First-principles data

Compound & Symmetry & Method & Result \\
\hline
Ga$_{4}$Au$_{3}$PdCa$_{2}$ & P$\bar{4}$m2 & DFT (r2SCAN) & Pd quadrupolar coupling magnitude 59.2 MHz; highest zero-field quadrupole resonance frequency of the Pd nuclei 17.8 MHz \\
AuRh$_{3}$Sc$_{4}$ & P4/mmm & DFT (r2SCAN) & Drude plasma frequency 4.81 eV; r.m.s. Fermi speed 6.35 ×10⁵ m/s; resistivity–mean free path product (ρλ) 14.3 ×10⁻¹⁶ Ω m²; lowest plasma frequency ω$_{p}$ 4.43 eV; Drude plasma energy (maximum over directions) 5.50 eV; ρλ product along the best axis 11.5 ×10⁻¹⁶ Ω m² \\
AuCr2HS4 & P-6m2 & DFT (r2SCAN) & H quadrupolar coupling magnitude 0.028 MHz; highest zero-field quadrupole resonance frequency of the H nuclei 0.021 MHz \\
Ni$_{2}$YCaSi$_{4}$ & Amm2 & DFT (r2SCAN) & bulk elastic modulus 115 GPa \\
GaAg$_{2}$Sr & Pnma & DFT (r2SCAN) & electronic density of states at the Fermi level N(E$_{F}$) 0.32 per eV per atom \\
NpTl$_{4}$Se$_{4}$ & C2/m & r²SCAN+rVV10 & electron DOS effective mass 6.2 mₑ; CB effective density of states at room temperature 3.9e+20 per cm³; energy offset of the next same-spin conduction band 0.01 eV; ΔE from CBM to opposite-spin CBM 0.70 eV; effective hole mass 0.69 mₑ; hole DOS mass m$_{dh}$ 0.51 mₑ \\
Cu$_{5}$Se$_{4}$O$_{12}$Cl$_{2}$ & P2$_{1}$/c & r²SCAN+U & average QTAIM atomic volume of Cu 10.9 Å^3; average QTAIM atomic volume of Se 15.6 Å^3; average QTAIM atomic volume of Cl 30.4 Å^3; average QTAIM atomic volume of O 13.9 Å^3 \\
Al$_{2}$Ag$_{9}$Sr$_{3}$ & Immm & DFT (r2SCAN) & average Bader charge of Sr 1.39 e; average Bader charge of Ag -0.62 e; average Bader charge of Al 0.69 e \\
AuCu$_{4}$Th & F$\bar{4}$3m & DFT (r2SCAN) & formation energy -0.30 eV/atom \\
Y5Sb3S & P63/mcm & r²SCAN+rVV10 & volume dependence of the magnetic moment, ∂ln m/∂ln V 1.37; bulk modulus 77.6 GPa \\
Lu$_{4}$Ba$_{3}$O$_{9}$ & R3 & DFT (r2SCAN) & average QTAIM atomic volume of Ba 24.7 Å^3; average QTAIM atomic volume of Lu 12.0 Å^3; average QTAIM atomic volume of O 15.1 Å^3 \\
PuK$_{3}$Rb$_{3}$I$_{8}$ & R$\bar{3}$m & r²SCAN+U & VBM offset between the two spin channels 3.55 eV; fully spin-polarised energy range at the bottom of the conduction band 0.09 eV \\
Np$_{3}$NaCs$_{4}$O$_{12}$ & I4/mmm & r²SCAN+U & Na quadrupolar coupling magnitude 0.123 MHz; highest zero-field quadrupole resonance frequency of the Na nuclei 0.062 MHz \\
MnMgCl$_{6}$ & C2 & r²SCAN+U+rVV10 & formation energy -1.42 eV/atom \\
ErNiSi3 & Cmmm & DFT (r2SCAN) & interband imaginary permittivity ε″ at 3 eV 17; interband imaginary permittivity ε″ at 5 eV 12 \\
Al$_{4}$Sr$_{5}$ & C2/m & DFT (r2SCAN) & reflectivity for light of wavelength 450 nm 43 %; reflectivity for light of wavelength 550 nm 51 %; reflectivity for light of wavelength 633 nm 55 %; reflectivity for light of wavelength 650 nm 55 % \\